DFT results

At the RPBE level, the (0001) surface plane of Ta₁₂Nb₁₂In₇C₁₂ (No. 160) shows an energy of adsorption of CO (GGA-RPBE) of -1.97 eV.
At the an optimally tuned hybrid (PBE-based, with a spin-orbit correction) level, BaAu₂GeSe₄ (No. 23) shows a computed difference between the minimum direct gap and the fundamental gap with the optimally tuned hybrid functional of 0.00 eV.
According to DFT (r2SCAN), the (121) surface plane of NaSrCaInO₄ (No. 13) has a surface formation energy of 0.7 J m⁻².
At the DFT (r2SCAN) level, LaAl₄C₃N (No. 2) shows a mean atomic volume of 12 Å3/atom.